Simulation summary

## sodium tin gallium fluoride (NaSnGaF6) (P312, trigonal), V_{F}[0] center, 27-atom cell, from the pure elements
SevenNet-0 (machine-learned potential) results
ΔE_f: 3.88 eV

## ordered NbW0.5Mo0.5Se4 (P3m1, trigonal), V_{Se}[0] center (site 7 of 8), 36-atom cell, from the pure elements
HSE06 hybrid DFT results
remark: doubtful: it includes the strain energy of another functional's geometry
ΔE_f: 2.17 eV

## intermetallic Sc2ZnAl3 (Pmm2, orthorhombic), V_{Sc}[0] center (next to 10 Al, 2 Sc and 2 Zn), 36-atom cell, from the pure elements
TM results
remark: doubtful: it includes the strain energy of another functional's geometry
ΔE_f: 3.34 eV

## intermetallic Mg8AuAl2 (Immm, orthorhombic), H_{i}[0] center, 44-atom cell, from the pure elements
DFT (PBEsol) results
ΔE_f: -0.07 eV

## intermetallic Ti5WRu4 (P4/mmm, tetragonal), V_{Ti}[0] center (site 1 of 3), 40-atom cell, from the pure elements
PET-OMAD-S (machine-learned potential) results
ΔE_f: 3.83 eV

## α-iron(II) sulphate, V_{O}[0] center (2-fold site), 36-atom cell, from the pure elements
r2SCAN meta-GGA results
ΔE_f: 2.82 eV

## C6NH6Br3 (P21/m, monoclinic), V_{H}[0] center (site 3 of 5), 32-atom cell, from the pure elements
PBEsol+D3(BJ) results
remark: doubtful: it includes the strain energy of another functional's geometry
ΔE_f: 2.95 eV

## Ti2AlC (R3m), neutral Al-on-Ti antisite (site 1 of 2), 64-atom cell, from the pure elements
optB88-vdW results
remark: doubtful: it includes the strain energy of another functional's geometry
ΔE_f: 1.69 eV

## intermetallic YRhZn (P31m, trigonal), Rh_{Y}[0] center, 27-atom cell, from the pure elements
DFT (PBEsol) results
ΔE_f: 2.52 eV

## cesium gold cadmium selenide (CsAuCdSe2) (C2/m, monoclinic), V_{Au}[0] center, 30-atom cell, from the pure elements
HSE06 hybrid DFT results
remark: doubtful: it includes the strain energy of another functional's geometry
ΔE_f: 1.73 eV

## Sc2GeSb2Te7 (P-3m1, trigonal), Sb_{Sc}[0] center, 36-atom cell, from the pure elements
r2SCAN+rVV10 results
ΔE_f: 2.88 eV

## intermetallic Au4In7Bi (P-43m, cubic), V_{In}[0] center (site 3 of 3), 24-atom cell, from the pure elements
MACE-MPA-0 (machine-learned potential) results
ΔE_f: 0.93 eV

## Sc4BiSe3 (Pmmm), neutral H interstitial, 32-atom cell, from the pure elements
r2SCAN meta-GGA results
ΔE_f: 0.20 eV

## intermetallic Ba2CuGa3Al4 (P-4m2, tetragonal), V_{Ba}[0] center, 30-atom cell, from the pure elements
rev-vdW-DF2 results
remark: doubtful: it includes the strain energy of another functional's geometry
ΔE_f: 3.34 eV

## strontium palladium silicide (SrPd6Si4) (P-6m2, hexagonal), Si_{Pd}[0] center (11-fold site), 33-atom cell, from the pure elements
r2SCAN meta-GGA results
ΔE_f: 2.50 eV

## Sn2Ge2SSe7 (P3m1), neutral Se vacancy (site 6 of 7), 36-atom cell, from the pure elements
SCAN results
remark: doubtful: it includes the strain energy of another functional's geometry
ΔE_f: 1.18 eV

## tungsten molybdenum tin sulfide (WMo2SnS8) (P3m1, trigonal), S_{Mo}[0] center (site 1 of 2), 36-atom cell, from the pure elements
rVV10 results
ΔE_f: 4.89 eV

## Al3NP2 (P-4m2, tetragonal), N_{P}[0] center (site 1 of 3), 48-atom cell, from the pure elements
DFT (PBEsol) results
ΔE_f: -1.13 eV

## H2Cd2O3, V_{O}[0] center (6-fold site) in a sheet, 28-atom cell, from the pure elements
r2SCAN meta-GGA results
ΔE_f: 3.55 eV

## ordered W0.25Mo0.75Se2 (Imm2, orthorhombic), W_{Mo}[0] center (site 1 of 2), 24-atom cell, from the pure elements
HSE06 hybrid DFT results
remark: doubtful: it includes the strain energy of another functional's geometry
ΔE_f: 0.37 eV

## SbS (P-3m1, trigonal), Sb_{S}[0] center (site 3 of 3), 36-atom cell, Sb-rich
DFT-LDA results
remark: doubtful: it relaxed to a cell whose proportions differ from the given one's by over 8%
ΔE_f: 0.93 eV

## Mg2Pb5Se7 (P-1), neutral Se vacancy (site 4 of 4), 28-atom cell, from the pure elements
HSE06 hybrid DFT results
remark: doubtful: it includes the strain energy of another functional's geometry
ΔE_f: 2.72 eV

## Mg4Au3Ge (P4/mmm), neutral Ge-on-Mg antisite (next to 8 Au and 6 Mg), 32-atom cell, from the pure elements
r2SCAN meta-GGA results
ΔE_f: 1.76 eV

## indium gallium aluminum phosphide (InGaAlP3) (Cc, monoclinic), V_{Al}[0] center, 36-atom cell, from the pure elements
r2SCAN+D4 results
ΔE_f: 5.33 eV

## sodium metatantalate (Cmcm, orthorhombic), V_{O}[0] center (site 3 of 3), 40-atom cell, from the pure elements
DFT (PBEsol) results
ΔE_f: 6.15 eV

## ZrIr2Pd (P4/mmm), neutral Ir-on-Zr antisite, 32-atom cell, from the pure elements
HSE06 hybrid DFT results
remark: doubtful: it includes the strain energy of another functional's geometry
ΔE_f: 5.41 eV

## Ac2NOCl (P3m1), neutral Ac vacancy (next to 1 N and 3 O), 30-atom cell, from the pure elements
SevenNet-l3i5 (machine-learned potential) results
ΔE_f: 7.26 eV

## calcium platinum silicide (Ca2Pt6Si3) (P31m, trigonal), V_{Ca}[0] center, 33-atom cell, from the pure elements
MACE-MPA-0 (machine-learned potential) results
ΔE_f: 3.78 eV

## sodium lanthanum selenide (NaLaSe2) (R-3m, rhombohedral), V_{Se}[0] center, 52-atom cell, from the pure elements
DFT (PBEsol) results
remark: doubtful: the run may have ended in a false, metastable or unconverged electronic or spin state
ΔE_f: 4.39 eV

## In3PAsSb (P-4m2, tetragonal), V_{P}[0] center (site 1 of 2), 24-atom cell, from the pure elements
SevenNet-0 (machine-learned potential) results
ΔE_f: 1.35 eV

## Ta2Pd9Ni (P4/mmm), neutral Ta-on-Ni antisite, 48-atom cell, from the pure elements
SevenNet-l3i5 (machine-learned potential) results
ΔE_f: -1.51 eV

## ordered HgS0.1Se0.1Te0.8 (P1, triclinic), V_{Hg}[0] center (site 2 of 10), 40-atom cell, from the pure elements
HSE06 hybrid DFT results
remark: doubtful: it includes the strain energy of another functional's geometry
ΔE_f: 1.94 eV